When the (100) surface of ordered Cd0.6Zn0.4S [C2, #5] (8.9 Å thick layer) is calculated with HSE, the surface energy per unit area is 0.8 J/m^2. When a neutral Fe vacancy (10-fold site) in YTi2Fe9 [R-3m] (36-atom cell, from the pure elements) is calculated with PET-OMat-S (machine-learned potential) (remark: doubtful: a label or description may not fit the structure that was computed), the formation energy E_f is 2.2 eV. When a Fe substitutional on Cu (site 3 of 3) in Cu3 Ti1 Zn4 [P4/mmm, #123] (substitution level 1/12) is calculated with r²SCAN (remark: doubtful), the substitutional energy is 0.7 eV. When the (100) surface of vanadium digermanide (VGe2) [I4/mmm, #139] (6.5 Å thick layer) is calculated with WC, the average DOS within approximately ±0.2 eV of the Fermi level is 0.634 states/eV per atom. When yttrium monoaluminate (YAlO3) [Pnma, #62] is calculated with r²SCAN, the CBM effective mass is 1.82 m₀. We ran r²SCAN on V3Ni [Pm-3n] and found that its length of lattice vector a is 4.635 Å. In the lab, it shows a = 4.71 Å (A15). We ran r²SCAN on a neutral In vacancy defect (site 3 of 5) in As1 In5 P1 Sb3 [Imm2, #44] (30-atom cell, chemical potentials of the pure elements) and found that its formation energy E_f is 2.7 eV. When the (100) surface of BiInSe3 [Pnma] (9.8 Å film) is calculated with HISS, the conduction band minimum below the vacuum level is 5.1 eV. When the (110) surface of In2 Pd1 Zr1 [Cmcm, #63] (8.1 Å thick layer) is calculated with HSE, the calculated band gap is 0.0 eV. We ran HISS on the (010) surface of Hf2 N6 Sc1 Zr3 [C2/m, #12] (14.4 Å thick layer) and found that its average DOS within approximately ±0.2 eV of the Fermi level is 0.308 states/eV per atom. When a Zn substitutional on Al in Al1 Cu4 Sc1 [F-43m, #216] (substitution level 1/4) is calculated with r2SCAN+D3(BJ)-ATM, the average DOS within approximately ±0.4 eV of the Fermi level is 0.332 states/eV per atom. When a Sb substitutional on P in Ag1 P1 Sr1 [P63/mmc, #194] (substitution level 1/8) is calculated with HSE, the calculated widest band gap in the vicinity of the Fermi level is 0.803 eV and the calculated energy gap between occupied and unoccupied states is 0.803 eV. We ran r²SCAN on Al4 As2 P1 Sb1 [I-42m, #121] and found that its calculated band gap is 1.5 eV. We ran r²SCAN on Cl6 Fe1 Fr2 Na1 [Fm-3m, #225] and found that its length of lattice vector a is 10.45 Å. When Co7 Ga3 [C2/m, #12] is calculated with r²SCAN (remark: doubtful), the formation energy per atom is -0.1 eV/atom. When Heusler NbNi2Sn is calculated with HSE, the calculated band gap is 0.0 eV. Experimentally, it has a band gap of 0 eV (Heusler, a metal, no gap).